First-principles data

Formula, Space group, Case, Functional, Remark, E_form [eV]
Al2Hf6N, "Fm-3m, No. 225", "neutral C in an interstitial position, 36-site supercell, all Δμ = 0 relative to the elemental phases", r²SCAN, -, -0.88
ordered In2.5Ga0.5S4, "I-4, No. 82", "neutral vacancy on the S sublattice (next to 1 Ga and 3 In), 28-site supercell, all Δμ = 0 relative to the elemental phases", LDA, doubtful: it includes the strain energy of another functional's geometry, 2.11
CuAg4Mg5, "P4/mmm, No. 123", "neutral vacancy on the Ag sublattice (8-fold site), 40-site supercell, all Δμ = 0 relative to the elemental phases", MACE-MPA-0 (machine-learned potential), -, 0.82
AlGa6N3P4, "R3m, No. 160", "neutral vacancy on the N sublattice (site 2 of 3), 56-site supercell, all Δμ = 0 relative to the elemental phases", r²SCAN+D4, doubtful, 2.90